DFT results

SiAs [R3m] by r²SCAN → magnetization M 0.00 μ_B/atom
Al$_{2}$CO [R$\bar{3}$m] by diffusion Monte Carlo on cohesion (with LDA's fixed nodes, against r2SCAN) → DMC correction to the cohesive energy 0.00 eV atom⁻¹
Ho$_{2}$Ir$_{2}$Be [C2/c] by r²SCAN → enthalpy of formation -0.85 eV atom⁻¹
Fe$_{13}$Zn$_{3}$ [Amm2] by PBEsol+DMFT at 600 K with a fixed double counting → relative DMFT spectral weight of the magnetic ions at the poorer gap edge (taken as 0 for no gap or a gap set by a wide band) 0.00 %, average long-lived magnetic moment of the Fe atoms from DMFT 1.83 μB
NaV4O8 [Cm] by r2SCAN+DMFT at 600 K, paramagnetic → largest equal-time local moment along one axis in DMFT 2.17 μB, largest dynamically screened local magnetic moment along a single axis in the paramagnetic phase (DMFT) 1.92 μB
BaMn$_{2}$F$_{6}$ [P$\bar{3}$1m] by r2SCAN+U (remark: the magnetic order is undecided) → maximum on-site magnetic moment 4.27 μB, net magnetization 0.77 T, energy advantage of parallel spin alignment over the best alternative arrangement 0.0 meV per magnetic atom
SrVO$_{3}$ [P4/mbm] by DFT (HSE06) → E$_{g}$ (HSE06 starting point for G₀W₀) 1.52 eV
Ba$_{3}$Sb$_{2}$O$_{6}$ [P$\bar{1}$] by HSE06 → computed band gap 3.78 eV
LiYAsH(112) surface [P4/nmm] by r2SCAN+rVV10 → E$_{vac}$ − E$_{VBM}$ 3.99 eV
CeZrF$_{7}$ [P2$_{1}$] by HSE06 → computed band gap 4.39 eV
SrMn2F6 [P-31m] by r2SCAN+U (remark: the magnetic order is undecided) → magnetization M 1.11 μ_B/atom
ScNi$_{3}$Si$_{2}$ [P6/mmm] by r2SCAN, harmonic → min. optical phonon freq. at Γ (DFT-r2SCAN, neg. if imag.) 60 cm^-1, highest q = 0 phonon frequency from the analytic part of the r2SCAN dynamical matrix 447 cm^-1, lowest phonon frequency at cell-doubling wave vectors from r2SCAN (negative values denote imaginary modes) 64 cm^-1, softest unstable phonon frequency calculated with the r2SCAN functional (negative, or 0 if there is none) 0 cm^-1, phonon cutoff frequency from r2SCAN 473 cm^-1, first moment of the normalized r2SCAN phonon density of states 240 cm^-1